We ran GGA-PBE on orthorhombic BiBr2Cl (Imma, no. 74) and found that its net magnetization is 0.00 Bohr magnetons per atom. We ran r²SCAN on tetragonal CsLi(BF4)2 (P-4, no. 81) and found that its net magnetization is 0.00 Bohr magnetons per atom. We ran r²SCAN on tetragonal Ti2RuOs3Ge2 (P4/nmm, no. 129) and found that its net magnetization is 0.00 Bohr magnetons per atom. We ran r²SCAN on MgZrFe4 (F-43m) and found that its net magnetization is 1.33 Bohr magnetons per atom.